Simulation summary

Q: What does PBE0-D3(BJ)//ωB97X-D3(BJ) give for gaseous GaCl2(OiPr) (name: dichloro(isopropoxo)gallium) (remark: not checked against measurements)?
A: The vertical ionisation energy (VIE) is 10.21 eV, the electron affinity (vertical) is 0.21 eV, the adiabatic electron affinity (AEA) is 1.54 eV and the vertical detachment energy of the anion is 2.97 eV.

Q: What does PBE0-D3(BJ)//ωB97X-D3(BJ) give for gaseous GeEtCl (name: chloro(ethyl)germanium) (remark: not checked against measurements)?
A: The vertical ionisation energy (VIE) is 8.69 eV, the adiabatic ionization energy is 8.33 eV, the electron affinity (vertical) is 0.89 eV, the adiabatic electron affinity (AEA) is 1.10 eV and the vertical detachment energy of the anion is 1.24 eV.